{"formula": "Sc3Mg3Pt2", "sg": "#189", "xc": "r2SCAN", "resistivity times mean free path along worst axis [×10⁻¹⁶ Ω m²]": 18.8}
{"formula": "Y4GaAsSe2", "sg": "#10", "xc": "r2SCAN", "mean Bader basin volume (Y) [Å³]": 16.3, "mean Bader basin volume (Ga) [Å³]": 34.0, "mean Bader basin volume (As) [Å³]": 33.5, "mean Bader basin volume (Se) [Å³]": 32.9}
{"formula": "NiPt2Au", "sg": "R-3m", "xc": "r2SCAN", "field gradient Vzz (Ni) [×10²¹ V/m²]": -1.77, "field gradient's asymmetry (Ni)": 0.00, "quadrupole coupling size (Ni) [MHz]": 6.94, "highest NQR line (Ni) [MHz]": 3.47}
{"formula": "Mn2FeCo", "sg": "#216", "xc": "r2SCAN", "magnetisation [T]": 1.00, "spin polarisation at Fermi level [%]": -26}